First-principles data

Calculations on CoThH2 (#63) (elements: metals) with r2SCAN (remark: another defect is cheaper) yield a minimum site-exchange energy of two unlike atoms of 7.04 eV.